| crystal | space group | theory | result |
|---|---|---|---|
| BaSb₂B₂O₇ | R32 | PET-OMAD-S (machine-learned potential) | G_VRH 17.71 GPa; Hill Young's modulus EH 49.46 GPa; C11 145.1 GPa; C12 87.68 GPa; C13 45.72 GPa; C33 99.91 GPa |
| double perovskite TiLa₂MgO₆ | - | DD-RSH-CAM+SOC | computed VBM–CBM gap 6.4 eV |
| AgYSSe | P2₁ | DFT-r2SCAN | softest optical mode frequency at q = 0 (negative if unstable) 36.55 1/cm; average electronic part of the relative permittivity 7.407; n∞ (orientational average) 2.722 |
| AlHg₂AgSe₃S | Cm | DFT-r2SCAN | softest optical mode frequency at q = 0 (negative if unstable) 19.16 1/cm |